First-principles data

cubic TaIr3 (110)/hexagonal boron nitride (0001) interface by r2SCAN+rVV10 with HSE06 band edges (remark: this method failed a lab check: a barrier's change between two metals on one substrate) → n-type Schottky barrier height 2.33 eV, p-type Schottky barrier height 3.19 eV
P41212 Ti5Si4(001) on Pm-3m BaZrO3(100) by r2SCAN+rVV10 with HSE06 band edges (remark: this method failed a lab check: a barrier's change between two metals on one substrate) → n-type Schottky barrier height 0.954 eV, p-type Schottky barrier height 3.73 eV
body-centered tetragonal indium (110)/monoclinic HgCdO2 (100) interface by r2SCAN+rVV10 with HSE06 band edges (remark: this method failed a lab check: a barrier's change between two metals on one substrate) → n-type Schottky barrier height -0.0688 eV, p-type Schottky barrier height 1.92 eV
a-Al0.9In0.1O1.5–4H-SiC interface by r2SCAN with hybrid band edges (remark: a learned potential made the glass; this method failed a lab check: barrier for electrons) → electron barrier from 4H-SiC into Al0.9In0.1O1.5 -0.181 eV